Crystal, Symmetry, Theory, Remark, Enthalpy of mixing ΔH_mix from the P312 end members ZrW2Mo3N6 and ZrW2Cr3N6 [meV per atom]
ZrW2CrMo2N6, P312, LDA, doubtful: it includes the strain energy of another functional's geometry, 14.19